Simulation summary

optB86b-vdW on r2SCAN geometries predicts that Be in solid solution in hexagonal rhenium [P6_3/mmc, hexagonal] (remark: the same calculation in r2SCAN missed its lab check on differences between solutes) has an equilibrium Ea for diffusion via vacancies, from the ground-state site of 4.67 eV.

PBEsol on r2SCAN geometries gives dissolved Cd in W [Im-3m] (remark: the same calculation in r2SCAN missed its lab check on differences between solutes) an equilibrium Ea for diffusion via vacancies, from the ground-state site of 4.72 eV.

optB86b-vdW on r2SCAN geometries predicts that Bi in solid solution in hexagonal hafnium metal [P6_3/mmc, hexagonal] (remark: the same calculation in r2SCAN missed its lab check on differences between solutes) has an equilibrium Ea for diffusion via vacancies, from the ground-state site of 2.81 eV.

PBEsol on r2SCAN geometries predicts that dissolved La in Au [Fm-3m] (remark: the same calculation in r2SCAN missed its lab check on differences between solutes) has an equilibrium Ea for diffusion via vacancies, from the ground-state site of 0.76 eV.

r²SCAN gives dissolved Fe in Al [Fm-3m] (remark: this method missed its lab check on differences between solutes) an equilibrium Ea for diffusion via vacancies, from the ground-state site of 2.06 eV.

RPBE on r2SCAN geometries predicts that V in solid solution in hexagonal osmium [P6_3/mmc, hexagonal] (remark: the same calculation in r2SCAN missed its lab check on differences between solutes) has an equilibrium Ea for diffusion via vacancies, from the ground-state site of 6.01 eV.

r²SCAN predicts that Sc in solid solution in hexagonal elemental ruthenium [P6_3/mmc, hexagonal] (remark: this method missed its lab check on differences between solutes) has an equilibrium Ea for diffusion via vacancies, from the ground-state site of 4.70 eV.